DFT results

monoclinic BiRbO2 (No. 15) was studied in r²SCAN, where its static permittivity equals 12.

Within r²SCAN, orthorhombic AgLiCl2 (No. 31) is found to have a static permittivity of 6.

Within r²SCAN, tetragonal NbRu2ScTe2 (No. 115) is found to have a static permittivity of 28.

tetragonal U5K8Cs2O20 (No. 139) was studied in r²SCAN+rVV10, where its static permittivity equals 12.

Within r²SCAN+D4, monoclinic BiBr3 (No. 14) is found to have a static permittivity of 18.

Within r²SCAN+rVV10, HgMo3Se6 (P-6m2) is found to have a static permittivity of 14.

orthorhombic NaSi2P3 (No. 36) was studied in r²SCAN+rVV10, where its static permittivity equals 12.

Within r²SCAN+rVV10, hexagonal SrLiP (No. 194) is found to have a static permittivity of 19.